Calculated properties

Crystal	Symmetry	Case	Functional	Electron affinity [eV]
Pb4SnSe2Te3	I4mm	(100) surface, 8.9 Å film	PBEsol	4.09
CdRb2Cl2Br2(100)	I4/mmm	10.4 Å thick	r2SCAN+D4	2.87
AlGa2AsTe3(010)	Cm	6.1 Å thick	HSE03	4.46
SnHf2Se6	-	vanadium on the Sn site in a sheet, on 1 of 4 sublattice sites	r2SCAN	5.83